Computed values

tetragonal MoRb2OCl5 [I4mm] (with the lattice vectors of Cs2MoOCl5) was studied in HSE06, where its net moment equals 0.11 μB per atom.
tetragonal NiMg7O8 [P4/mmm] was studied in HSE06, where its net moment equals 0.12 μB per atom.
Within GGA-PBEsol, tetragonal Ag3MnSe4 [I-42m] (magnetic moments reversed on every other (001) plane) is found to have a net moment of 0.00 μB per atom.
tetragonal NiCo5Al2 [I4/mmm] (with the lattice vectors of Fe2Co5Ni) was studied in HSE06, where its net moment equals 1.05 μB per atom.
Fe2Co3Ga [Cmmm] was studied in r2SCAN-L, where its net moment equals 1.64 μB per atom.
rhombohedral MnO (manganese(II) oxide) [R-3m] (under biaxial strain of -2.4% in the (0001) plane) was studied in GGA-PBEsol, where its net moment equals 0.00 μB per atom.
tetragonal NiFe3Mn4 [I4/mmm] was studied in GGA-PBEsol, where its net moment equals 1.70 μB per atom.
AgSnZnMnSe4 [C2] (spins 120° spiral) was studied in GGA-PBEsol, where its net moment equals 0.00 μB per atom.
cubic Au3Cr [Pm-3m] (under biaxial strain of -2% in the (001) plane) was studied in LDA, where its net moment equals 1.10 μB per atom.
tetragonal In4CoMn3 [P4/mmm] was studied in AM05, where its net moment equals 1.06 μB per atom.
rhombohedral VLa2MgO6 [R-3] was studied in GGA-PBEsol, where its net moment equals 0.10 μB per atom.
Within HSE06, orthorhombic Zn4CoMn [Immm] (with the lattice vectors of MnRuZn4) is found to have a net moment of 0.97 μB per atom.
orthorhombic Co2LaP [Cmmm] (magnetic moments reversed on every other (100) plane) was studied in r²SCAN, where its net moment equals 0.00 μB per atom.
orthorhombic IrCo5Ti6 [Immm] (under uniaxial strain of -2% in the [010] direction) was studied in GGA-PBEsol, where its net moment equals 0.37 μB per atom.
Within TASK, trigonal AlTa2Ti3C2 [P3m1] (with the lattice vectors of Zr3Ta2AlC2) is found to have a net moment of 0.14 μB per atom.
tetragonal Al2Co4NbTa [P4/mmm] was studied in OFR2, where its net moment equals 0.50 μB per atom.
Within GGA-PBEsol, tetragonal VLaNO [P4/mmm] is found to have a net moment of 0.00 μB per atom.
Within SOGGA11, rhombohedral CrMn2ZnO6 [R3] (under biaxial strain of +0.75% in the (0001) plane) is found to have a net moment of 0.40 μB per atom.
Within LDA, monoclinic VNbSe4 [Pm] (with the lattice vectors of NbMoSe4) is found to have a net moment of 0.09 μB per atom.
YTi2Co3 [P4/mmm] (on the lattice of YHf2Co3) was studied in MS2 (remark: doubtful), where its net moment equals 0.39 μB per atom.
tetragonal SnCo2Ni5 [I4/mmm] (under 5 GPa pressure) was studied in HSE03, where its net moment equals 0.88 μB per atom.
Within r²SCAN, monoclinic CoRh2 [C2/m] (under uniaxial strain of +1.5% in the [010] direction) is found to have a net moment of 1.12 μB per atom.
Within r2SCANh, rhombohedral TmCsS2 [R-3m] ((0001) in-plane biaxial strain of +2%, no out-of-plane cell relaxation) is found to have a net moment of 0.50 μB per atom.
Within r²SCAN, cubic FeRuHfGe [F-43m] (with the lattice vectors of TiRuFeGe) is found to have a net moment of 0.00 μB per atom.
Within HSE06, rhombohedral MnV3Zn2O8 [R-3m] ((0001) in-plane biaxial strain of +1.5%, no out-of-plane cell relaxation) is found to have a net moment of 0.71 μB per atom.
MnRu2Ga [R-3m] (+1.5% biaxial strain in the (10-10) plane, other dimensions held) was studied in HSE12s, where its net moment equals 0.00 μB per atom.
tetragonal CuAg3Co3Pt [P-4m2] was studied in GGA-PBEsol, where its net moment equals 0.67 μB per atom.
Within WC, orthorhombic Cu2CoSnS4 (copper cobalt tin sulfide) [Fmm2] is found to have a net moment of 0.00 μB per atom.
Within LDA (VWN), tetragonal Au2Cr [I4/mmm] (under uniaxial strain of +1.2% in the [001] direction) is found to have a net moment of 0.00 μB per atom.
Within GGA-PBEsol, Nb3Co [P4/mmm] (on the lattice of Nb3Ru) is found to have a net moment of 0.24 μB per atom.
Within r²SCAN, Ni7Si [Fm-3m] (-1.2% uniaxial strain along [111]) is found to have a net moment of 0.44 μB per atom.
tetragonal TiTe3 (titanium tritelluride) [P4/mmm] (under biaxial strain of +1% in the (110) plane) was studied in GGA-PBEsol, where its net moment equals 0.48 μB per atom.